Simulation summary

With DFT-r2SCAN, we obtain for Nb2FeAl3 [#194] a field gradient Vzz (Al) of -1.24 ×10²¹ V/m², a field gradient's asymmetry (Al) of 0.01, a quadrupole coupling size (Al) of 4.38 MHz and a highest NQR line (Al) of 1.31 MHz. With r2SCAN+rVV10, we obtain for PbHfCl6 [P-31c] a field gradient Vzz (Cl) of -6.17 ×10²¹ V/m², a field gradient's asymmetry (Cl) of 0.63, a quadrupole coupling size (Cl) of 12.2 MHz and a highest NQR line (Cl) of 6.48 MHz. With DFT-r2SCAN, we obtain for MnSc3N4 [#65] a field gradient Vzz (Mn) of 3.60 ×10²¹ V/m², a field gradient's asymmetry (Mn) of 0.27, a quadrupole coupling size (Mn) of 28.7 MHz and a highest NQR line (Mn) of 8.48 MHz. Calculations on Y7C3OI6 [#51] with r2SCAN+rVV10 yield a field gradient Vzz (O) of -1.32 ×10²¹ V/m², a field gradient's asymmetry (O) of 0.27, a quadrupole coupling size (O) of 0.819 MHz and a highest NQR line (O) of 0.242 MHz.